Calculated properties

Calculations on Nd$_{2}$O$_{2}$Se(01-11)/tetragonal BaTiO$_{3}$(100) with r²SCAN+rVV10 with HSE06 band edges (remark: 4f levels left out) yield a VBO (Nd$_{2}$O$_{2}$Se − BaTiO$_{3}$) of 1.73 eV and a CBO (Nd$_{2}$O$_{2}$Se − BaTiO$_{3}$) of 1.43 eV.

Calculations on I-42d SiO2(001) on R-3c AlF3(01-12) with r²SCAN+rVV10 with HSE06 band edges yield a VBO (SiO$_{2}$ − AlF$_{3}$) of 1.64 eV and a CBO (SiO$_{2}$ − AlF$_{3}$) of -1.28 eV.

With r²SCAN+rVV10 with HSE06 band edges, we obtain for RbSmS$_{2}$(10-14)/PrBr$_{3}$(10-10) (remark: 4f levels left out) a VBO (RbSmS$_{2}$ − PrBr$_{3}$) of 1.22 eV and a CBO (RbSmS$_{2}$ − PrBr$_{3}$) of -3.2e-05 eV.

With r²SCAN+rVV10 with HSE06 band edges, we obtain for InGaO$_{3}$(0001)/Ba$_{5}$Nb$_{4}$O$_{15}$(0001) a VBO (InGaO$_{3}$ − Ba$_{5}$Nb$_{4}$O$_{15}$) of -0.771 eV and a CBO (InGaO$_{3}$ − Ba$_{5}$Nb$_{4}$O$_{15}$) of -1.57 eV.